Computed values

We ran DFT-r2SCAN on Tl2AlF5 (Cmcm) and found that its formation energy per atom is -2.92 eV atom⁻¹. When Li2TeO3 (P-1, No. 2) is calculated with DFT-r2SCAN, the magnetic moment is 0.00 μ_B/atom. We ran DFT-r2SCAN on KLiS2O7 (P1) (gap: HSE06, wavelength: 589, thickness: 500) and found that its computed Kane energy at the minimum direct band gap is 0.01 eV. When Pd(BF4)F3 (P3m1) is calculated with DFT-r2SCAN, the average volume per atom is 12.8 Å^3/atom. When K3Ca2Y3Se8 (Pm) is calculated with r2SCAN+rVV10, the magnetic moment is 0.00 μ_B/atom. When ScNiAs (P-62m) (compare: structure) is calculated with BEEF-vdW against the same structure, the ΔE(BEEF-vdW) vs. the trial's reported lower-lying structure is 29 meV per atom. We ran r2SCAN+rVV10 on K3NaNi2As4 (Pmmn) and found that its formation energy per atom is -0.52 eV atom⁻¹. We ran DFT-PBE on Sc2Pd (P-62m, No. 189) and found that its computed band gap is 0.00 eV. We ran DFT-r2SCAN on TlBa3InO5Cl2 (I4mm, No. 107) and found that its mass per unit volume is 6.24 g/cc, its decomposition energy ΔEd (compound minus competing phases) is 12 meV per atom and its cohesive energy per atom is 4.57 eV atom⁻¹. When KTaSe3 (Cmc21, No. 36) is calculated with r2SCAN+rVV10, the average volume per atom is 27.3 Å^3/atom. We ran DFT-r2SCAN on Ti6InPb (P4/mmm) and found that its magnetic moment is 0.08 μ_B/atom. When Mg3BiSb (P3m1, No. 156) is calculated with HSE06+D3, the magnetic moment is 0.00 μ_B/atom. We ran HSEsol on CsYSiS4 (P212121, No. 19) and found that its computed band gap is 3.86 eV. Experimentally, CsYSiS4 (orthorhombic) has a band gap of 3.8 eV. When TlBr (R3m, No. 160) is calculated with r2SCAN+rVV10, the mass per unit volume is 6.06 g/cc, the decomposition energy ΔEd (compound minus competing phases) is 118 meV per atom and the cohesive energy per atom is 2.75 eV atom⁻¹. In the lab, TlBr (Pm-3m) shows a density of 7.5 g/cm³ (298 K) and a cohesive energy of 2.4 eV per atom. When Fe2(O2)(P2O7) (P-1) is calculated with r2SCAN+U, the average volume per atom is 14.7 Å^3/atom. We ran DFT-r2SCAN on Tl2CrVCl6 (C2/m, No. 12) and found that its mass per unit volume is 4.70 g/cc, its decomposition energy ΔEd (compound minus competing phases) is 1 meV per atom and its cohesive energy per atom is 3.44 eV atom⁻¹.